First-principles data

Formula  System  Method  Remark  N-N bond length in the molecule [Å]  Maximum displacement magnitude u_max among sheet atoms [Å]  Total spin magnetic moment [Bohr magnetons]
one N2 molecule on free-standing monolayer 1H-MoS2 with one Mo vacancy  chemisorbed  r²SCAN+rVV10  one such state, which may not be the lowest  1.246  0.48  0.00